Calculated properties

Within DFT (r2SCAN), undissociated screw dislocation with interstitial Ag at its core, in cubic Ge (#227) (Burgers vector 1/2⟨110⟩, line along ⟨110⟩, core structure: glide set, reconstructed with a double period, one defect per 16.1 Å of line) (remark: this method missed its lab check in Si; the clean core has a lower form, which was corrected for; the clean dislocation would itself be charged) is found to have a defect–dislocation binding energy for q = +1, positive for attraction of 1.35 eV.
O on P's site at the In core of the 90° Shockley partial in InP (F-43m) (Burgers vector 1/6⟨112⟩, line along ⟨110⟩, glide plane (111), core structure: glide set, with the double-period reconstruction, one defect per 16.7 Å of line) was studied in DFT (r2SCAN) (remark: this method missed its lab check in Si; includes the potential of a charged line, which depends on the cell), where its defect–dislocation interaction energy, attraction counted as positive, Fermi energy 0.54 eV above the valence band edge equals 0.96 eV and its defect–dislocation interaction energy, attraction counted as positive, Fermi energy 1.03 eV above the valence band edge equals 0.80 eV.
In-on-Ga substitution at the P-core perfect 60° dislocation of cubic GaP (#216) (Burgers vector 1/2⟨110⟩, line along ⟨110⟩, glide plane (111), core structure: glide set, with a 5/7 ring and a single period, one defect per 15.4 Å of line) was studied in DFT (r2SCAN) (remark: this method missed its lab check in Si), where its defect–dislocation binding energy for q = 0, positive for attraction equals 0.56 eV.
Within HSE06 on r2SCAN geometries, Si-site Mg at the Si-core 90° partial (Shockley type, basal plane) in hexagonal SiC (#186) (4H polytype, Burgers vector 1/3⟨1-100⟩, line along ⟨11-20⟩, glide plane (0001), core structure: glide set, with the single-period reconstruction, one defect per 12.3 Å of line) (remark: the same calculation in r2SCAN missed its lab check in Si; the clean core has a lower form, which was corrected for) is found to have a defect–dislocation interaction energy at EF = Eg/2 above the VBM, attraction counted as positive, charge 0 at the core and -2 in bulk of 1.81 eV, a defect–dislocation binding energy for q = +1, positive for attraction of 3.69 eV, a defect–dislocation binding energy for q = 0, positive for attraction of 3.12 eV, a defect–dislocation binding energy for q = -1, positive for attraction of 1.87 eV and a defect–dislocation binding energy for q = -2, positive for attraction of 1.03 eV.
As interstitial at the 90° Shockley partial dislocation in cubic Si (#227) (Burgers vector 1/6⟨112⟩, line along ⟨110⟩, glide plane (111), core structure: glide set, with the double-period reconstruction, one defect per 15.4 Å of line) was studied in DFT (r2SCAN) (remark: this method missed its lab check; the core shifts or is rebuilt, so it depends on the defects' spacing), where its defect–dislocation interaction energy, attraction counted as positive, Fermi energy 0.07 eV above the valence band edge equals 2.70 eV and its defect–dislocation interaction energy, attraction counted as positive, Fermi energy 0.59 eV above the valence band edge equals 2.86 eV.
Within dielectric-dependent r2SCAN hybrid on r2SCAN geometries, interstitial Cu at the Cd core of the 30° Shockley partial in CdTe (F-43m) (Burgers vector 1/6⟨112⟩, line along ⟨110⟩, glide plane (111), core structure: glide set, unreconstructed, one defect per 18.5 Å of line) (remark: the same calculation in r2SCAN missed its lab check in Si; includes the potential of a charged line, which depends on the cell) is found to have a defect–dislocation binding energy for q = +1, positive for attraction of 0.08 eV.
Ge on Ga's site at the As core of the Lomer edge dislocation in GaAs (F-43m) (Burgers vector 1/2⟨110⟩, line along ⟨110⟩, glide plane (001), core structure: 5/7 ring, one defect per 16.0 Å of line) was studied in HSE06 on r2SCAN geometries (remark: the same calculation in r2SCAN missed its lab check in Si; includes the potential of a charged line, which depends on the cell; the crystal between the cell's cores is strongly sheared), where its defect–dislocation binding energy for q = +1, positive for attraction equals 0.05 eV.
Mg on Nb's site at the 1/2⟨111⟩ screw dislocation in Nb (Im-3m) (Burgers vector 1/2⟨111⟩, line along ⟨111⟩, one defect per 8.5 Å of line) was studied in DFT (PBEsol) (remark: the same calculation in r2SCAN missed its lab check in other metals), where its binding energy to the dislocation (positive = attractive) equals 0.04 eV.
Beryllium interstitial at an a-type edge dislocation threading along [0001] in hexagonal AlN (#186) (Burgers vector 1/3⟨11-20⟩, line along [0001], glide plane (1-100), core structure: 4 ring, one defect per 10.0 Å of line) was studied in DFT (r2SCAN) (remark: this method missed its lab check in Si; the clean core has a lower form, which was corrected for), where its defect–dislocation interaction energy, attraction counted as positive, Fermi energy 0.56 eV above the valence band edge equals 2.56 eV and its defect–dislocation interaction energy, attraction counted as positive, Fermi energy 3.09 eV above the valence band edge equals 6.23 eV.
Gold replacing tantalum at the pure edge (1/2)⟨111⟩ dislocation in cubic Ta (#229) (b = 1/2⟨111⟩, line direction ⟨112⟩, slip plane (110), defect spacing of 8.0 Å along the line) was studied in RPBE on PBEsol geometries (remark: the same calculation in r2SCAN missed its lab check), where its binding energy to the dislocation (positive = attractive) equals 0.15 eV.
Al-site Pd impurity at the 60° dislocation (b = 1/2⟨110⟩) in cubic Al (#225) (b = 1/2⟨110⟩, line direction ⟨110⟩, slip plane (111), defect spacing of 8.5 Å along the line) was studied in DFT (PBEsol) (remark: the same calculation in r2SCAN missed its lab check), where its binding energy to the dislocation (positive = attractive) equals 0.19 eV.
Sn substituting for Ga at an a-type threading edge dislocation (TED) in hexagonal GaN (#186) (Burgers vector 1/3⟨11-20⟩, line along [0001], glide plane (1-100), core structure: 8 ring, one defect per 10.4 Å of line) was studied in DFT (r2SCAN) (remark: this method missed its lab check in Si; the clean core has a lower form, which was corrected for), where its defect–dislocation binding energy for q = +1, positive for attraction equals 1.22 eV.
Within DFT (PBEsol), Ar solute substituting for W at the screw dislocation with Burgers vector 1/2⟨111⟩ in cubic W (#229) (b = 1/2⟨111⟩, line direction ⟨111⟩, defect spacing of 8.2 Å along the line) (remark: the same calculation in r2SCAN missed its lab check) is found to have a binding energy to the dislocation (positive = attractive) of 1.47 eV.
Mn on Al's site at the Al core of the 90° Shockley partial in AlAs (F-43m) (Burgers vector 1/6⟨112⟩, line along ⟨110⟩, glide plane (111), core structure: glide set, with the double-period reconstruction, one defect per 16.1 Å of line) was studied in HSE06 on r2SCAN geometries (remark: the same calculation in r2SCAN missed its lab check in Si), where its defect–dislocation binding energy for q = 0, positive for attraction equals 1.07 eV.
Within dielectric-dependent r2SCAN hybrid on r2SCAN geometries, Al-site Cu in the core of the 30° Al-core Shockley partial in cubic AlSb (#216) (Burgers vector 1/6⟨112⟩, line along ⟨110⟩, glide plane (111), core structure: glide set, with its core atoms paired along the line, one defect per 17.5 Å of line) (remark: the same calculation in r2SCAN missed its lab check in Si) is found to have a defect–dislocation interaction energy at EF = Eg/2 above the VBM, attraction counted as positive, charge 0 at the core and -2 in bulk of 0.31 eV.
Within DFT (PBEsol), titanium replacing silver at the pure edge (1/2)⟨110⟩ dislocation in cubic Ag (#225) (b = 1/2⟨110⟩, line direction ⟨112⟩, slip plane (111), defect spacing of 9.9 Å along the line) (remark: the same calculation in r2SCAN missed its lab check; only the best place tried, as it's hardly bound or is repelled) is found to have a binding energy to the dislocation (positive = attractive) of 0.00 eV.